amorphous In-Ga-Zn-O (In:Ga:Zn = 2:2:1), Ga atom (bonded to 4 O; 3.55 Å from the defect) at interstitial H (charge -1; as a hydroxyl; nearest metals Zn at 2.6 Å, In at 2.7 Å, In at 2.8 Å, In at 3.0 Å and Ga at 3.2 Å) by LAK on r2SCAN geometries (remark: such values missed their lab check; a learned potential made the glass; metals trap two of the electrons, and in HSE06 such forms are almost never as stable as charge +1; includes a lasting rearrangement of the glass) -> C_Q(⁷¹Ga) 17.5 MHz
Re on Mo's site in free-standing monolayer MoSi2N4 by r2SCAN+rVV10 (remark: a shallow level, mostly set by the cell's size; depends on the cell's size; such values missed their lab check) -> charge-state transition level (1+/0) referenced to the VBM 1.43 eV, charge-state transition level (1+/0) under the CBM 0.47 eV, (+1/0) transition level referenced to vacuum -4.04 eV
amorphous In-Ga-Zn-O (In:Ga:Zn = 1:3:6), Ga atom (bonded to 4 O; 3.59 Å from the defect) at an O vacancy holding one H (charge +1; as H on metal; the missing O was bonded to 1 Ga and 3 Zn; nearest metals Zn at 1.7 Å, Zn at 1.9 Å, Zn at 2.2 Å, Ga at 2.9 Å and Zn at 2.9 Å) by r²SCAN (remark: such values missed their lab check; a learned potential made the glass) -> C_Q(⁷¹Ga) 11.6 MHz, quadrupolar asymmetry 0.14
alpha-Al2O3 (R-3c), substitutional Ru impurity at the Al site (Ru(Al)), total spin moment of 0 μB in the -1 charge state and 1 μB in the -2 charge state by r²SCAN (remark: one charge is never the lowest (negative U); from an extrapolated curve; such barriers missed their lab check, and real ones can be far lower) -> classical activation energy for electron capture at charge -1, from the CC diagram 0.36 eV, Marcus electron-capture barrier, q = -1 0.35 eV
amorphous InZnO_x (In/Zn = 1/1), In atom (neighbours O at 2.04, 2.09, 2.31 and 2.37 Å; H at 1.70 Å; nearest metal Zn at 3.14 Å; 1.7 Å from the defect) at an O vacancy holding one H (charge -1; as H on metal; the missing O was bonded to 4 In; nearest metals In at 1.9 Å, In at 2.1 Å, In at 2.3 Å, In at 2.6 Å and Zn at 3.1 Å) by HSE06 ΔSCF on r2SCAN geometries (remark: not checked against measurements; a learned potential made the glass; it may ionize in a larger cell; metals trap two of the electrons, and in HSE06 such forms are almost never as stable as charge +1; without the cell's charged background, about 0.2 eV higher per unit of positive charge) -> In 3d XPS binding energy shift vs. the mean over In atoms in the defect-free film -0.35 eV
bond scission of adsorbed SiH3Cl that gives SiH2Cl* and H* on copper (111) by harmonic transition-state theory on rev-vdW-DF2 (remark: this method missed its lab check on barriers) -> decadic logarithm of the forward rate coefficient in s⁻¹ at 200 °C 13.0, decadic logarithm of the forward rate coefficient in s⁻¹ at 300 °C 13.1, decadic logarithm of the forward rate coefficient in s⁻¹ at 400 °C 13.1, log10 of the backward rate constant in site⁻¹ s⁻¹ at 300 °C and unit coverages 9.2, log10 of the reaction probability per incident gas molecule at 300 °C -0.2
m-Hf0.5Zr0.5O2 (100) slab in vacuum (P21/c, 6 cation layers), alternating Hf and Zr planes, bare surfaces by r2SCAN+rVV10 (remark: not checked against measurements) -> CN_eff (cation layer 1 from the surface, two-face average) 5.2, CN_eff (cation layer 2 from the surface, two-face average) 6.7, CN_eff (cation layer 3 from the surface, two-face average) 6.8
the reaction CH3C(C)CC(CH)CH2* + O* → CH2C(C)CC(CH)CH2* + OH* on Ru(10-15) by RPBE//rev-vdW-DF2 -> activation barrier from reactants adsorbed at infinite separation 1.46 eV
adsorbed Ni(CO) on Ni/Si-terminated NiSi(111) by rev-vdW-DF2 (remark: this method missed its lab check) -> E_f (vs. Ni(s), CH4(g), H2O(g), H2(g)) 0.39 eV
bare Ag(111), ordered monolayer of the phosphonic acid C18H39O3P (R-PO(OH)2 → RPO3H* + ½ H2, R = octadecyl), 3.47 molecules per nm², 1 per cell by rev-vdW-DF2 -> number of gauche defects in the tails 0 per cell, average number of molecule–surface bonds 3 per molecule, bond length ⟨r(O_mol–Ag_surf)⟩ 2.40 Å
HfO2 (Pca21), interstitial H, net spin 1 μB at charge 0 and 0 μB at charge -1, in a metastable form at charge 0 by HSE06 (remark: one charge is never the lowest (negative U); such energies were too low in their lab check) -> vertical emission energy for radiative capture of an electron by the defect in charge state 0 1.01 eV, E_opt (vertical), electron photoionization to the conduction band from charge -1 5.33 eV, vertical optical emission energy, defect to valence band, charge -1 before capture 0.75 eV, vertical hole photoionization energy of the defect in charge state 0 5.08 eV
InGaZnO4 in the amorphous phase, Zn atom (bonded to 4 O; 3.50 Å from the defect) at an O vacancy (charge +2; the missing O was bonded to 3 In and 1 Zn; nearest metals In at 2.1 Å, Zn at 2.2 Å, In at 2.4 Å, In at 2.9 Å and Ga at 3.0 Å) by LAK on r2SCAN geometries (remark: such values missed their lab check; a learned potential made the glass) -> ⁶⁷Zn quadrupolar coupling constant C_Q 12.4 MHz
amorphous In-Ga-Zn-O (In:Ga:Zn = 2:1:2), O atom (bonded to 3 In and 1 Zn; 3.00 Å from the defect) at interstitial H (charge +1; as a hydroxyl; nearest metals Ga at 2.3 Å, Zn at 2.5 Å, In at 2.5 Å, Ga at 2.6 Å and Zn at 2.9 Å) by HSE06 on r2SCAN geometries (remark: such values missed their lab check; a learned potential made the glass) -> C_Q(¹⁷O) 2.11 MHz
Si(100)-(2×1):Cl with one Cl on each dimer atom, etch step (*Si)SiCl3 → *SiCl + SiCl2(g) (SiCl2 leaving; once the site has reacted with 2 HCl), simulation cell with a 1.18 nm² cross-section parallel to the surface by rev-vdW-DF2//r2SCAN+rVV10 (remark: r2SCAN+rVV10 missed its lab check on desorption; includes the strain of a crowded layer) -> reaction energy with the separated products as the final state 1.06 eV, E_des(product) 0.35 eV
gaseous BH3(NCMe), name: (acetonitrile)trihydridoboron by CCSD(T)//ωB97X-D3(BJ) (remark: not checked against measurements) -> IP_vert 10.42 eV, adiabatic ionization energy 8.92 eV, adiabatic electron affinity Eea 0.08 eV, anion VDE 1.29 eV
Si-C bond-breaking step in wet etching of low-k SiCOH (modeled by the SiF3-CH3 cluster) by aqueous HF2⁻, plus 2 explicit H2O, etchant conc. 1 M, proceeding associatively by PBE0-D3(BJ)/SMD//B3LYP-D4 (remark: this method missed its lab check; in ωB97M-V/SMD it lies below a neighboring minimum, so is no barrier from that side) -> ΔG(TS2, Si–F formation + H transfer) vs. separated reactants at 25 °C 49.7 kJ mol⁻¹